[B2GP-PLYP-D3(BJ)//ωB97X-D3(BJ)] dissociative electron ionisation of an isolated SiH(NH₂)₃ molecule giving neutral Si(NH₂)₃, H⁺ and 2 outgoing electrons (remark: not checked against measurements): 0 K thermochemical threshold energy = 17.55 eV
[B2GP-PLYP-D3(BJ)//ωB97X-D3(BJ)] gas-phase ion-pair formation e⁻ + MoCl3(OEt) → MoCl2(OEt)⁺ + Cl⁻ + e⁻ (remark: not checked against measurements): 0 K thermochemical threshold energy = 7.67 eV
[ωB97M-V//ωB97X-D3(BJ)] the gas-phase dissociative electron attachment e⁻ + ZnMe(CH2tBu) → ZnMe + CH2tBu⁻ (remark: not checked against measurements): 0 K thermochemical threshold energy = 2.92 eV
[CCSD(T)//ωB97X-D3(BJ)] the gas-phase dissociative electron attachment e⁻ + Mg(vinyl)2 → Mg(vinyl) + C2H3⁻ (remark: not checked against measurements): 0 K thermochemical threshold energy = 2.45 eV
[CCSD(T)//ωB97X-D3(BJ)] the gas-phase dissociative ionization e⁻ + RuMeCl → RuCl + CH3⁺ + 2 e⁻ (remark: not checked against measurements; a ground state's spin is unsure): 0 K thermochemical threshold energy = 12.15 eV
[PBE0-D3(BJ)//ωB97X-D3(BJ)] dissociative electron ionisation of an isolated MoH₂F molecule giving neutral MoH₂, F⁺ and 2 outgoing electrons (remark: not checked against measurements): 0 K thermochemical threshold energy = 22.49 eV
[B2GP-PLYP-D3(BJ)//ωB97X-D3(BJ)] gas-phase ion-pair dissociation e⁻ + MnO₃Cl → MnO₃⁺ (rearranged) + Cl⁻ + e⁻ (remark: not checked against measurements; the double hybrid and the other functionals disagree): 0 K thermochemical threshold energy = 14.30 eV
[CCSD(T)//ωB97X-D3(BJ)] the gas-phase dissociative electron attachment e⁻ + CH3CF2CH3 → CH3CFCH3⁻ + F, parent molecule: 2,2-difluoropropane (remark: not checked against measurements): 0 K thermochemical threshold energy = 5.03 eV
[PBE0-D3(BJ)//ωB97X-D3(BJ)] the gas-phase dissociative ionization e⁻ + SbBr2(NH2) → SbBr(NH2) + Br⁺ + 2 e⁻ (remark: not checked against measurements): 0 K thermochemical threshold energy = 14.65 eV
[ωB97M-V//ωB97X-D3(BJ)] the gas-phase dissociative ionization e⁻ + Me2O → CH2OMe⁺ + H + 2 e⁻, parent molecule: dimethyl ether: 0 K thermochemical threshold energy = 10.99 eV
[r2SCAN-D4//ωB97X-D3(BJ)] gas-phase dissociative electron attachment e⁻ + InCl2(SMe) → InCl2⁻ + SMe (remark: not checked against measurements): 0 K thermochemical threshold energy = -0.55 eV
[PBE0-D3(BJ)//ωB97X-D3(BJ)] the gas-phase ion-pair formation e⁻ + IrCl3 → IrCl2⁺ + Cl⁻ + e⁻ (remark: not checked against measurements): 0 K thermochemical threshold energy = 8.82 eV
[B2GP-PLYP-D3(BJ)//ωB97X-D3(BJ)] the gas-phase dissociative electron attachment e⁻ + V(NMe2) → V + NMe2⁻ (remark: not checked against measurements; a ground state's spin is unsure): 0 K thermochemical threshold energy = 2.34 eV
[CCSD(T)//ωB97X-D3(BJ)] gas-phase dissociative electron attachment e⁻ + SiMe3(NH2) → SiMe3 + NH2⁻ (remark: not checked against measurements): 0 K thermochemical threshold energy = 3.92 eV
[ωB97M-V//ωB97X-D3(BJ)] gas-phase dissociative ionization e⁻ + GeH3(NEt2) → GeH2(NEt2)⁺ + H + 2 e⁻ (remark: not checked against measurements): 0 K thermochemical threshold energy = 9.62 eV
[PBE0-D3(BJ)//ωB97X-D3(BJ)] the gas-phase dissociative electron attachment e⁻ + RuF3 → RuF2⁻ + F (remark: not checked against measurements): 0 K thermochemical threshold energy = 1.34 eV
[r2SCAN-D4//ωB97X-D3(BJ)] dissociative attachment process e + C₂H₃F → F⁻ + C₂H₃ in the gas phase, parent molecule: fluoroethylene (remark: not checked against measurements): 0 K thermochemical threshold energy = 1.89 eV
[ωB97M-V//ωB97X-D3(BJ)] dissociative attachment process e + CrOCl → O⁻ + CrCl in the gas phase (remark: not checked against measurements; unsure, as CCSD(T) disagrees): 0 K thermochemical threshold energy = 3.17 eV
[B2GP-PLYP-D3(BJ)//ωB97X-D3(BJ)] gas-phase dissociative electron attachment e⁻ + Ga(acac)2 → Ga(acac)⁻ + acac, acac: acetylacetonato (remark: not checked against measurements): 0 K thermochemical threshold energy = 1.91 eV
[ωB97M-V//ωB97X-D3(BJ)] the gas-phase dissociative ionization e⁻ + SnFI2 → SnFI + I⁺ + 2 e⁻ (remark: not checked against measurements): 0 K thermochemical threshold energy = 11.08 eV
[r2SCAN-D4//ωB97X-D3(BJ)] dissociative electron ionisation of an isolated HfCl₂I molecule giving neutral HfCl₂, I⁺ and 2 outgoing electrons (remark: not checked against measurements; includes a large, rough spin-orbit shift): 0 K thermochemical threshold energy = 14.27 eV
[CCSD(T)//ωB97X-D3(BJ)] reaction SiFI₂(g) + e⁻ → SiFI⁺(g) + I(g) + 2e⁻ (remark: not checked against measurements): 0 K thermochemical threshold energy = 10.74 eV
[r2SCAN-D4//ωB97X-D3(BJ)] the gas-phase ion-pair formation e⁻ + ZrH2F → ZrH2⁺ + F⁻ + e⁻ (remark: not checked against measurements): 0 K thermochemical threshold energy = 10.72 eV
[B2GP-PLYP-D3(BJ)//ωB97X-D3(BJ)] electron-impact ion-pair formation from gas-phase GeCl₃Br giving GeCl₃⁺ and Br⁻ (remark: not checked against measurements): 0 K thermochemical threshold energy = 8.42 eV